Simulation summary

Compound; Symmetry; Functional; ΔHf [eV/atom]
InY3Br3; #221; r2SCAN+rVV10; -1.4
ScSrHO2; #123; r²SCAN; -2.7
Ba2Ge3Te; #11; GGA-PBEsol; -0.7
ScW2C; I4/mmm; r2SCANh; -0.3
IrSrN; #123; r2SCAN+D3; -0.7
InAl2N3; P63mc; r2SCAN+rVV10; -1.1
CaRu2P2; I4/mmm; r²SCAN; -1.0
ZrMgF6; #148; r²SCAN; -4.0
Pt2SrRbAs2; #164; r²SCAN; -0.8
rock-salt SrTe; -; HSE; -2.0
Cu2SrO4; #65; r²SCAN; -1.5
Cs2CaZnF6; Fm-3m; r²SCAN; -3.3